{"formula": "ZnInGaO4", "sg": "R3m, #160", "case": "lanthanum on the zinc site, modeled as ordered, 1 x 10^20 defects per cm^3 of charge +1, ignoring phonon scattering by free carriers, mean over all directions", "xc": "r2SCAN + T-matrix and Boltzmann transport", "remark": "this method missed its lab check on dopants that give free carriers; the defect's scattering is probably a little low; the real, disordered material conducts heat much less well", "LTC at room temperature with the defect modelled solely by changes in interatomic force constants [W/m·K]": 15.6}